Q: What does PET-OMat-S (machine-learned potential) give for orthorhombic Ag3 Cu2 Ir1 Ni6 (space group Immm)?
A: The volume is 12.9 Å^3/atom.

Task: estimate the PBEsol result for the (0 1 0) face of monoclinic Pb5 S1 Se2 Te2 (space group C2/m) (t$_{film}$ = 6.6 Å).
Answer: surface formation energy 0.54 J m⁻²

Task: estimate the PET-OMat-S (machine-learned potential) result for a tantalum dopant on a titanium site in trigonal Ti2 W1 (space group P$\bar{3}$m1) (site fraction 1/36).
Answer: substitution energy E$_{sub}$ 0.00 eV

Q: What does PBEsol give for LaIn2ScO6 (space group P1)?
A: The volume is 13.8 Å^3/atom.